Crystal & Case & Functional & Remark & ¹¹⁵In isotropic hyperfine coupling constant [MHz] & ¹¹⁵In A-tensor principal value (smallest by absolute value) [MHz] & ¹¹⁵In hyperfine interaction along the principal axis of second-strongest coupling [MHz] & Largest-magnitude principal value of the ¹¹⁵In hyperfine tensor [MHz] \\
\hline
amorphous InGaZnO4 & In atom (neighbours O at 2.02, 2.10, 2.11 and 2.12 Å; nearest metal Ga at 3.15 Å; 2.68 Å from the defect) at interstitial H (charge 0; as H on metal; nearest metals Zn at 1.7 Å, In at 2.1 Å, In at 2.7 Å, In at 3.1 Å and Ga at 3.3 Å) & LAK on r2SCAN geometries & a learned potential made the glass; the structure isn't a minimum in HSE06; the isotropic part lacks core polarization; this form is never the stable one in HSE06 & -94.6 & -91.7 & -93.1 & -99.1 \\